Crystal  Case  Functional  Al–F distance (bond formed in the reaction) [Å]  MBO of the Al–F bond that forms in the reaction
post-reaction complex of the ligand exchange Hf(CH$_{3}$)F$_{3}$ + Al(CH$_{3}$)$_{3}$ → Hf(CH$_{3}$)$_{2}$F$_{2}$ + Al(CH$_{3}$)$_{2}$F in the gas phase  calculated as a singlet  ωB97X-D3(BJ)  1.82  0.58
reactant-side complex (gas-phase ligand exchange, RhHF$_{5}$ + AlH$_{3}$ → RhH$_{2}$F$_{4}$ + AlH$_{2}$F)  spin quartet  ωB97X-D3(BJ)  1.77  0.69